DFT results

When AlBe2MgP3 [P63mc, no. 186] is calculated with r2SCAN meta-GGA, the net magnetic moment μ is 0.00 μ_B/atom. When Cr7Ge [P-4m2, no. 115] is calculated with r2SCAN meta-GGA, the net magnetic moment μ is 0.26 μ_B/atom. When GeWO5 [P-1, no. 2] is calculated with r²SCAN+rVV10, the net magnetic moment μ is 0.00 μ_B/atom. We ran r2SCAN meta-GGA on As2Se3 [C2/m] and found that its net magnetic moment μ is 0.00 μ_B/atom.